Calculations on cubic Ag<sub>3</sub>Tl (Fm-3m) with PBE+D3(BJ) (remark: doubtful: the cell and its end members may not have kept one structure) yield an enthalpy of mixing ΔH<sub>mix</sub> with respect to pure Im-3m thallium and Im-3m silver of 81.65 meV per atom.
With DFT (PBEsol), we obtain for cubic AgTl<sub>3</sub> (Fm-3m) (remark: doubtful: the cell and its end members may not have kept one structure) an enthalpy of mixing ΔH<sub>mix</sub> with respect to pure Im-3m thallium and Im-3m silver of 115.9 meV per atom.